Computed values

Within PBEsol, BaSrPF [P4/nmm, No. 129] is found to have a mean electron mass of 0.77 m_e.
Within r²SCAN-L, In₃GaAlAs₅ [Cm, No. 8] is found to have a mean electron mass of 0.03 m_e.
Tl₃Cd₂Cl₇ [I4/mmm, No. 139] was studied in r²SCAN+rVV10, where its mean electron mass equals 0.48 m_e.
Within PBEsol, SrLaLiSSe₂ [Cmcm, No. 63] is found to have a mean electron mass of 0.52 m_e.
Mg₂SbAs₃ [C2, No. 5] was studied in optB86b-vdW, where its mean electron mass equals 0.24 m_e.
Bi3AsS3Te3 [Pm] was studied in HSE06+D3(BJ), where its mean electron mass equals 0.40 m_e.
Within AM05, KTl₃F₄ [Pm, No. 6] is found to have a mean electron mass of 0.89 m_e.
CdHg3STe3 [Amm2] was studied in HISS, where its mean electron mass equals 0.05 m_e.